First-principles data

InScN2 (P3m1), -2% uniaxial strain along [1-100]
functional: rev-vdW-DF2
remark: doubtful
hole mass (harmonic mean over directions): 0.492 m_e

AlB5N6 (R3), at 6 GPa
functional: PBEsol
hole mass (harmonic mean over directions): 0.758 m_e

AlInN$_{4}$Sc$_{2}$ (P2/m)
functional: PW91
remark: doubtful
hole mass (harmonic mean over directions): 0.465 m_e

Cd$_{2}$SSe (P$\bar{4}$m2), under uniaxial strain of +2% in the [100] direction
functional: PBE
hole mass (harmonic mean over directions): 0.224 m_e

Al$_{3}$Ga$_{3}$InSb$_{7}$ (Cm)
functional: rSCAN
hole mass (harmonic mean over directions): 0.126 m_e

Al$_{3}$InO$_{6}$ (R3), lattice fixed to that of InGa$_{3}$O$_{6}$
functional: LDA
remark: doubtful
hole mass (harmonic mean over directions): 3.572 m_e

CdMg$_{4}$S$_{3}$Se$_{2}$ (R3m)
functional: r2SCAN+D4
hole mass (harmonic mean over directions): 0.668 m_e

Hf$_{2}$O$_{8}$TiZr (P2)
functional: r2SCAN
remark: doubtful
hole mass (harmonic mean over directions): 2.803 m_e

Cd$_{2}$Mg$_{2}$S$_{3}$Se (Pmm2)
functional: PBE+D3
hole mass (harmonic mean over directions): 0.486 m_e

B2NP (Cmm2)
functional: PBE+D3(BJ)
hole mass (harmonic mean over directions): 0.466 m_e

Cs$_{2}$FeGaS$_{4}$ (C2), (001) plane strained biaxially by -1.5%
functional: WC
remark: doubtful
hole mass (harmonic mean over directions): 2.882 m_e

8H-CSi, +1.5% strain along the [11$\bar{2}$0] axis, no transverse cell relaxation
functional: optB88-vdW
hole mass (harmonic mean over directions): 0.578 m_e
expt.: unstrained CSi (phase not stated): hole mass 1 m_e (mean value)

GeIn$_{2}$O$_{7}$Si (Cm), (010) plane strained biaxially by -2%
functional: r2SCAN
remark: doubtful
hole mass (harmonic mean over directions): 1.984 m_e

AlGaO$_{6}$Sc$_{2}$ (Cm), lattice fixed to that of In$_{2}$GaAlO$_{6}$
functional: LDA
remark: doubtful
hole mass (harmonic mean over directions): 2.626 m_e

CsLiZnF4 (P4/mmm)
functional: PBEsol
hole mass (harmonic mean over directions): 1.653 m_e

S$_{7}$SeW$_{4}$ (P3m1), (0001)-plane biaxial strain: +1%, cell clamped out of plane
functional: GFN1-xTB (tight binding)
hole mass (harmonic mean over directions): 0.731 m_e
energy relative to the unstrained cell: 2.521 meV/atom
mean in-plane stress, positive in tension: 2.312 GPa